Compound, Space group, Case, Method, (+2/+3) charge transition level above the VBM [eV], (+2/+3) charge transition level below the CBM [eV], (+1/+2) charge transition level above the VBM [eV], (+1/+2) charge transition level below the CBM [eV], (0/+1) charge transition level above the VBM [eV], (0/+1) charge transition level below the CBM [eV]
F3 Y1, P-3c1, Y interstitial (Y_i), DD-RSH-CAM, 9.55, 3.89, 10.02, 3.43, 11.11, 2.33